| Formula | Space group | System | Functional | Remark | Result | lab value |
|---|---|---|---|---|---|---|
| VFeCo2N | Pmmm | - | MACE-MPA-0 (machine-learned potential) | - | volume 10 Å³ per atom | - |
| Bi3Sb2AsSe3Te6 | - | isolated sheet | DFT-LDA | doubtful | ionization potential 5.6 eV | - |
| Cd3Hg3Se2STe3 | Cm, #8 | neutral Te_Se defect, relative to the pure elements, supercell of 36 atoms | PBE+D4 | doubtful: it includes the strain energy of another functional's geometry | formation energy 0.3 eV | - |
| Sn5Ge11 | Pmm2, #25 | Sb_Sn defect (site 1 of 3), sublattice concentration 1/10 | DFT (PBEsol) | - | density of states within about 0.4 eV of the Fermi level 0.129 states/eV per atom | - |
| Zn2SeS | P3m1 | (11-20) surface, 7.8 Å film | DFT (r2SCAN) | - | ionization potential 6.3 eV | - |
| AuCuSnBi | P3m1, #156 | (11-20) slab, slab thickness = 6.7 Å | PET-OMat-S (machine-learned potential) | - | surface energy 0.5 J/m² | - |
| VNbO4 | I41md | (110) surface, 9.4 Å film | SevenNet-0 (machine-learned potential) | - | surface energy 0.8 J/m² | - |
| B4 ZnO | - | (11-20) slab, slab thickness = 4.9 Å | HSE06@PBE | - | computed smallest direct gap 3.264 eV | bulk ZnO (wurtzite, P63mc): band gap 3.2 eV |
| MnC2O6 | P2_1/c, #14 | isolated sheet, 2-layer slab | PBE+D3(BJ) | - | cleavage energy 0.1 J/m² | - |
| SiGe7 | R3m, #160 | neutral V_Ge defect (site 2 of 3), biaxially strained by +1.6% in the (111) plane, cell of 32 atoms | DFT (PBEsol) | - | mean outward shift of the defect site's first shell of neighbours -0.189 Å; largest shift of a host atom 0.406 Å | - |
| HfO2 | P4_2/nmc, #137 | (100) slab, slab thickness = 9.0 Å | SCAN | doubtful: it includes the strain energy of another functional's geometry | surface energy 1.8 J/m² | - |
| ZrCoBi | F-43m | Sn substituting for Bi, 1 in 8 | DFT (PBE) | - | computed widest gap near the Fermi level 0.993 eV; computed gap between filled and empty levels 0.000 eV | - |